First-principles data

DFT-PBE predicts that Zn<sub>Al</sub> in Ba<sub>2</sub>AlTaO<sub>6</sub> (space group P4/mmm) (1/4 substitution) (remark: doubtful) has a theoretical maximum gap around the Fermi energy of 1.123 eV. HSEsol predicts that In<sub>Ti</sub> in SnTiS<sub>4</sub> (space group P-3m1) (1/4 substitution) (remark: doubtful) has a theoretical maximum gap around the Fermi energy of 0.920 eV, a total spin magnetic moment of the cell of 0.500 μB and a largest on-site spin moment of 0.066 μB.